Computed values

Al5As3Sb2 (space group C2) was studied in PET-OMAD-S+D3(BJ) (machine-learned potential), where its volume equals 24.4 Å³ per atom.

Within PET-MAD-S 1.6 (machine-learned potential), hexagonal NaBeAs (space group No. 194) (started as P63mc) is found to have a formation energy of -0.54 eV per atom.

trigonal In₂NAs (space group No. 156) (+0.5% biaxial strain in the (0001) plane) was studied in MACE-MPA-0 (machine-learned potential), where its energy relative to the unstrained cell equals 0.409 meV/atom and its mean in-plane stress, positive in tension equals 0.599 GPa.

Within PBE, monoclinic lithium metaniobate (space group No. 12) (-1.5% biaxial strain in the (010) plane) is found to have a lattice constant a of 5.014 Å, a lattice constant b of 9.816 Å, a lattice constant c of 5.077 Å, a density of 3.986 g/cm³, a mean distance to the nearest neighbour of 1.966 Å and a shortest distance from O to its first shell of neighbours of 1.942 Å. In experiments on unstrained LiNbO3 (trigonal 3m, R3c), the density is 4.64 g/cm³ (single crystal).

Within r2SCAN, orthorhombic In₂AlAs₂Sb (space group No. 44) (remark: doubtful: it includes the strain energy of another functional's geometry) is found to have a formation energy of -0.36 eV per atom.

Within LDA, orthorhombic SnSiO₄ (space group No. 65) is found to have a formation energy of -2.48 eV per atom.

Within PBEsol, tetragonal GeSiO₄ (space group No. 113) is found to have a lattice constant a of 4.305 Å, a lattice constant c of 5.581 Å, a density of 5.289 g/cm³ and a mean distance to the nearest neighbour of 1.795 Å.

Within PBE, cubic lanthanum aluminium oxide (space group No. 221) is found to have a formation energy of -3.31 eV per atom. In the lab, LaAlO3 (perovskite, R-3c) shows a formation enthalpy of -1801.6 kJ/mol (298 K).